The (V_Si–H_i) defect complex in quartz (silica) [P3_221] (charge +1, spin 1, about C1 symmetry, nucleus: O with 1 O at 1.21 Å, part of the defect and with the most spin) was studied in r2SCAN on HSE06 geometries (remark: in a test radical the isotropic part was over 25% off the all-electron value), where its ¹⁷O A_iso equals -55.0 MHz and its anisotropic ¹⁷O hyperfine coupling constant b (A∥ = a + 2b) equals 47.7 MHz.